{"formula": "4H-silicon carbide", "case": "complex of a silicon-on-carbon antisite defect and titanium at the silicon position, 4H polytype, charge +3, spin 1/2, on the quasi-cubic site of C and the quasi-cubic site of Si, about Cs symmetry, nucleus: Si with 4 C at 1.85 to 1.92 Å, 2.81 Å from the atom with the most spin, mean of 2 alike", "xc": "DD-PBE0 on HSE06 geometries", "remark": "the ground state is unsure; the isotropic part lacks core polarization", "isotropic ²⁹Si hyperfine coupling a [MHz]": -10.8, "axial ²⁹Si hyperfine coupling b (A∥ = a + 2b) [MHz]": -0.38}